Compound & Space group & Case & Functional & Remark & Result \\
\hline
V6MoFe & P4/mmm & ε_biax = +2.4% in the (001) plane, all other strains zero & DFT-r2SCAN & - & mean distance to the nearest neighbour 2.597 Å; shortest distance from V to its first shell of neighbours 2.584 Å; longest distance from V to its first shell of neighbours 3.073 Å \\
Ta4WCr3N4 & Amm2 & - & DFT-HSE06 & - & formation energy -0.61 eV per atom \\
In3GaSe4 & R3m & -1% biaxial strain in the (0001) plane & PET-MAD-S 1.6+D3(BJ) (machine-learned potential) & - & volume 27.6 Å³ per atom \\
LaTeO & Cmce & +1.5% biaxial strain in the (001) plane & mBEEF & - & density of states within about 0.4 eV of the Fermi level 0.183 states/eV per atom \\
La2YMn4Sn4 & Immm & at 2 GPa & HISS & not the ground state & magnetic moment 1.60 μB per atom \\
Sr2AsI & R-3m & - & SevenNet-l3i5 (machine-learned potential) & - & formation energy -1.49 eV per atom \\
CdZnSSe & P6_3mc & biaxially strained by -1% in the (10-10) plane & DFT-HSE06 & - & volume 24.0 Å³ per atom \\
Mg2PbZnSe4 & Pm & - & PET-OMAD-S (machine-learned potential) & - & volume 26.6 Å³ per atom \\
Mg2RhAl3 & R-3m & at 15 GPa & DFT-PBEsol & - & density of states within about 0.2 eV of the Fermi level 0.302 states/eV per atom \\
Pb7S5Se2 & C2/m & - & DFT-PBEsol & - & formation energy -0.55 eV per atom \\
Ti6IrCu & I4/mmm & - & rVV10 & - & density of states within about 0.2 eV of the Fermi level 0.993 states/eV per atom \\
Fe4CoPd3 & P4/mmm & - & PET-OMat-S (machine-learned potential) & - & volume 13.2 Å³ per atom \\
Ag7Cu & P4/mmm & - & EAM (force field) & - & volume 16.4 Å³ per atom \\
Ru2AgNiAl4 & P4mm & - & PET-OMat-S (machine-learned potential) & without LO-TO splitting & highest zone-center phonon 361 cm⁻¹ \\
Ca2LaInSi & I4mm & biaxially strained by -1% in the (001) plane & DFT-HSE06 & - & density of states within about 0.2 eV of the Fermi level 0.703 states/eV per atom \\
Ti3MoRu3Co & P4mm & ε_biax = +3% in the (100) plane, all other strains zero & HSEsol & - & magnetic moment 0.31 μB per atom \\